Benchmark for Gd3Cu4Ge4 (Immm)

Density
- expt.: 8.2 g/cm³ (Gd6Cu8Ge8 type)
- calculated, r²SCAN: 8.6 g/cm³